Computed values

* SnO in Cmc21, at 1 GPa: HSE06@PBE theoretical Eg (direct) 2.186 eV [measured: SnO (P4/nmm) at ambient pressure: smallest direct gap = 2.5 eV]
* Ta2HfC3 in P-3m1, -3.6% (0001) biaxial strain, out-of-plane dimension fixed: SevenNet-0 (machine-learned potential) energy difference ΔE with respect to the unstrained lattice 64.46 meV/atom, ⟨σ∥⟩ (tension positive) -26.41 GPa
* CrMgBO4 in Ccc2: PBE+U largest local magnetic moment (spin contribution) 2.870 μ_B
* Co6LiN4 in P-6m2: MACE-MPA-0 (machine-learned potential) (remark: doubtful: it relaxed to a cell whose proportions differ from the given one's by over 8%) volume per atom 8.4 Å³ per atom